Computed values

Calculations on cubic MgHfIrTl (F4̄3m, #216) with HSE (remark: without LO-TO splitting) yield a top zone-centre optical mode of 278 cm-1. Calculations on stannite-type Cu₂ZnSiSe₄ with PET-OMAD-S (machine-learned potential) (remark: without LO-TO splitting) yield a top zone-centre optical mode of 400 cm-1. Calculations on trigonal Nb₂SSe₃ (P3m1, #156) with r2SCAN+D3(BJ) (remark: without LO-TO splitting) yield a top zone-centre optical mode of 368 cm-1. Calculations on CsMgAgS2 (Cmme) (+1.5% biaxial strain in the (010) plane) with PET-OMAD-S+D3(BJ) (machine-learned potential) (remark: without LO-TO splitting) yield a top zone-centre optical mode of 393 cm-1. Calculations on rhombohedral Sc₂InAlN₄ (R3̄m, #166) (biaxial ε∥ = -0.75%, (0001) plane) with r²SCAN (remark: without LO-TO splitting) yield a top zone-centre optical mode of 703 cm-1. Calculations on Ni2TiAl (Fm-3m) with PET-OMat-S (machine-learned potential) (remark: without LO-TO splitting) yield a top zone-centre optical mode of 316 cm-1. With HSE, we obtain for rhombohedral HgCd₅S₄Te₂ (R3, #146) (remark: without LO-TO splitting) a top zone-centre optical mode of 272 cm-1. With GGA-PBEsol, we obtain for cubic HgZn₃Te₄ (P4̄3m, #215) (remark: without LO-TO splitting) a top zone-centre optical mode of 178 cm-1. With r²SCAN, we obtain for trigonal Al₃P₂As (P3m1, #156) (under an applied pressure of 2 GPa) (remark: without LO-TO splitting) a top zone-centre optical mode of 456 cm-1. With HSE, we obtain for orthorhombic AlTeS (Cmcm, #63) (under an applied pressure of 4.5 GPa) (remark: without LO-TO splitting) a top zone-centre optical mode of 389 cm-1. With PET-OMat-S+D3(BJ) (machine-learned potential), we obtain for BeCd2Se3 (P3m1) (remark: without LO-TO splitting) a top zone-centre optical mode of 542 cm-1. With GGA-PBEsol, we obtain for rhombohedral KNaLiSb (R3m, #160) (remark: without LO-TO splitting) a top zone-centre optical mode of 308 cm-1. Calculations on WC-type MoN (P-6m2) with GGA-PBEsol (remark: without LO-TO splitting) yield a top zone-centre optical mode of 508 cm-1. Calculations on tetragonal Sc₃CoAu₂ (P4/mmm, #123) (using the Sc₃CoPd₂ cell parameters) with HSE (remark: without LO-TO splitting) yield a top zone-centre optical mode of 283 cm-1. Calculations on Cr3Si-type Nb₃Rh (biaxial ε∥ = -2%, (111) plane) with MACE-MPA-0 (machine-learned potential) (remark: without LO-TO splitting) yield a top zone-centre optical mode of 267 cm-1. Calculations on tetragonal Zn₃Ir (I4/mmm, #139) with PET-OMAD-S (machine-learned potential) (remark: without LO-TO splitting) yield a top zone-centre optical mode of 210 cm-1. Calculations on BaPbBiTaO6 (Cm) with r²SCAN (remark: without LO-TO splitting) yield a top zone-centre optical mode of 770 cm-1. With SevenNet-l3i5 (machine-learned potential), we obtain for orthorhombic CoAu₅ (Cmmm, #65) (remark: not the ground state; doubtful: it relaxed to a cell whose proportions differ from the given one's by over 8%; without LO-TO splitting) a top zone-centre optical mode of 147 cm-1. With SevenNet-l3i5 (machine-learned potential), we obtain for tetragonal Ni₂CuAl₄ (I4/mmm, #139) (remark: without LO-TO splitting) a top zone-centre optical mode of 387 cm-1. Calculations on tetragonal TiCu₄Al₃ (P4/mmm, #123) with GGA-PBEsol (remark: without LO-TO splitting) yield a top zone-centre optical mode of 337 cm-1. With GGA-PBEsol, we obtain for tetragonal CdSiSb₂ (I4̄2d, #122) (remark: without LO-TO splitting) a top zone-centre optical mode of 330 cm-1. Calculations on monoclinic Ca₂ZrTiO₆ (C2/m, #12) with GGA-PBEsol (remark: without LO-TO splitting) yield a top zone-centre optical mode of 796 cm-1. Calculations on tetragonal CsIF (I4/mmm, #139) with PET-MAD-S 1.6 (machine-learned potential) (remark: without LO-TO splitting) yield a top zone-centre optical mode of 258 cm-1. With r²SCAN, we obtain for Zn6HgS6Se (R3m) (remark: without LO-TO splitting) a top zone-centre optical mode of 338 cm-1.